DFT results

Formula & Space group & Theory & Result & observed \\
\hline
Heusler SnAg$_{2}$Li & - & r²SCAN & theoretical density 7.82 g/cm3; decomposition energy ΔE$_{d}$ (compound minus competing phases) 9 meV/atom; cohesive energy 2.84 eV/atom; electronic DOS g(E$_{F}$) 0.23 per eV per atom & - \\
cubic In$_{2}$AgNa$_{3}$ & Fd$\bar{3}$m & r²SCAN & theoretical density 4.25 g/cm3; decomposition energy ΔE$_{d}$ (compound minus competing phases) -6 meV/atom; cohesive energy 2.01 eV/atom; electronic DOS g(E$_{F}$) 0.36 per eV per atom & - \\
CsI3 & Pnma & r²SCAN & theoretical density 4.27 g/cm3; decomposition energy ΔE$_{d}$ (compound minus competing phases) -16 meV/atom; cohesive energy 2.07 eV/atom & density 4.47 g/cm³ \\
trigonal ordered CuSe$_{0.5}$S$_{0.5}$ & P3m1 & r²SCAN & theoretical density 5.32 g/cm3; cohesive energy 3.53 eV/atom; electronic DOS g(E$_{F}$) 0.742 per eV per atom & - \\